Computed values

The etch step (*O)3TiF + H2O(g) → (*O)2TiF(OH)···*OH (H2O adding across the Ti-O back bond; Ti in place of the reacting Si atom) on α-cristobalite SiO$_{2}$(101) surface with 4.9 single silanols/nm² (1.63 nm² cell) was studied in RPBE//r²SCAN+rVV10 (remark: r2SCAN+rVV10 missed its lab check on barriers), where its E$_{act}$ (adsorbed reactants → TS) equals 0.58 eV, its ΔE$_{TS}$ vs. isolated reactants equals 0.56 eV and its reverse activation energy equals 0.14 eV.

the splitting of the Ge–H bond in GeH(GeH$_{3}$)$_{2}$–H (a cluster mimicking Ge) on reaction with HF under aqueous conditions (no further explicit waters, etchant at 1 mol/L, direct path with no adduct) was studied in ωB97M-V/SMD//B3LYP-D4 (remark: this method missed its lab check), where its ΔG of the reactant complex vs. separated reactants (25 °C) equals 22.5 kJ mol⁻¹, its relative Gibbs free energy of the TS for Ge–F formation, Ge–H cleavage and H transfer at 25 °C (separated reactants = 0) equals 169.2 kJ mol⁻¹ and its ΔG of the product complex vs. separated reactants (25 °C) equals -15.5 kJ mol⁻¹.

Within LDA on r²SCAN+rVV10 geometries, an m-Hf$_{0.5}$Zr$_{0.5}$O$_{2}$ (010) slab in vacuum (P21/c, 6 cation layers) (Hf and Zr in alternate planes, with 2 HF taken up on each face per 27 Å² cell) (remark: not checked against measurements) is found to have a surface energy (mean of both faces, relative to the crystal and free HF at 0 K) of -1.11 J m⁻², an energy above the monoclinic bulk (space group P21/c), with HF referenced to the free molecule at 0 K of -306.0 meV per cation and a total-energy change on adsorption per HF added to the pristine slab (negative if stabilizing) of -2.284 eV.

Within ωB97M-V/C-PCM//B3LYP-D4, Si(CH$_{3}$)$_{2}$(OH)–CH$_{3}$ + H$_{3}$O⁺(aq) (Si–C acid hydrolysis, low-k OSG cluster model) (3 further explicit waters, etchant at 1 mol/L, dissociative path) (remark: this method missed its lab check; probably too high, as the hydronium must stay beside the bond) is found to have a ΔG of the reactant complex vs. separated reactants (25 °C) of 29.4 kJ mol⁻¹, a Gibbs energy of the first transition state relative to the separated reactants (Si-C breaks and 2 H transfers, 25 °C) of 159.0 kJ/mol, a Gibbs energy of the first intermediate relative to the separated reactants (with the bond broken and nothing in its place, 25 °C) of 109.7 kJ/mol, a free energy of INT2 (bond broken, no replacement group bound) with respect to the isolated reactants at 25 °C of 117.1 kJ mol⁻¹ and a ΔG of the product complex vs. separated reactants (25 °C) of -66.5 kJ mol⁻¹.

Within PBEsol at r²SCAN's lattice, the nitrogen-zinc pair ($\mathrm{N_{O}}$–$\mathrm{Zn_{Ga}}$) in Ga1 In1 O4 Zn1 [P2/m] (Ga and Zn ordered in rows, charge +3, C1 symmetry, local vibrational mode: the highest of 3) (remark: its lab check passed, but had no case like this) is found to have a harmonic wavenumber of 1080 1/cm.

The reaction O-H* + MoOCl4 → O-MoOCl3* + HCl at a full inhibitor layer of acetylacetone (enol) (bound by Hacac + OH* → C5H7O2* + H2O; 3.6 per nm²), less one molecule per cell, on amorphous Al$_{2}$O$_{3}$ film surface with an areal OH density of 7.2/nm² (1.11 nm² cell, gas at 10 Pa) was studied in transition-state theory on r²SCAN+rVV10 (remark: not checked against measurements; from a constrained structure, not a true saddle; one patch of a glass that a learned potential made; the slab has a lower form; with estimated vibrations), where its log₁₀ of the net reaction rate per surface site (s⁻¹) at 250 °C, side reactions ignored equals 4.1, its log₁₀ of the net reaction rate per surface site (s⁻¹) at 400 °C, side reactions ignored equals 3.8 and its log₁₀ of the net reaction rate per surface site (s⁻¹) at 550 °C, side reactions ignored equals 3.2.

Within HSE06-D3(BJ)//r²SCAN+rVV10, the ligand transfer F* + SiCl2(CH3)2 → Cl* + SiFCl(CH3)2, which hands Cl to the added Al atom (originally bonded to 5 F) on AlF$_{3}$/α-AlF$_{3}$(01$\bar{1}$2) with one AlF$_{3}$ unit added (1.92 nm² cell) (remark: not checked against measurements) is found to have an initial-state adsorption energy E$_{ads}$ (negative values indicate binding) of -0.91 eV, a ΔE$_{r}$ from isolated reactants to desorbed products of -0.15 eV, an E(adsorbed products) − E(separated reactants) of -1.48 eV and an E$_{des}$(product) of 1.34 eV.

the vapor-phase conversion of SnCl$_{2}$ and Si$_{2}$H$_{6}$ into SnHCl and SiH$_{3}$SiH$_{2}$Cl by exchange of ligands was studied in PW6B95-D3(BJ)//ωB97X-D3(BJ) (remark: not checked against measurements; the saddle lies below the separated products), where its ΔH‡ (298 K, singlet path, vs. separated reactants) equals 64.9 kJ mol⁻¹.